Calculated properties

Crystal; Space group; System; Theory; Remark; Magnetic moment per atom [μ_B/atom]
HfNi; Pm3̄m; on the lattice of NiTi; DFT (PBEsol); -; 0.00
AlPb₂Co₃; I4/mmm; -; DFT (PBEsol); -; 0.32
PtCr₂WC; P4/mmm; -0.5% biaxial strain in the (001) plane; DFT (r2SCAN); -; 0.00
Bi₂Cu₃Co₃; Amm2; on the lattice of Co3Cu3Sn2; DFT (PBEsol); -; 0.23
Sn₄Mn₄YLa₂; Immm; at 6 GPa; DFT (r2SCAN); not the ground state; 1.46
MoKRbCl₄Br₂; C2; +1.2% uniaxial strain along [001]; DFT (PBEsol); -; 0.22
Re3Fe3Ga2; Pmmm; on the lattice of Mn3Fe3Ga2; DFT (PBEsol); -; 0.69
Pt₂UGe₂; P4/nmm; -; DFT (r2SCAN); -; 0.49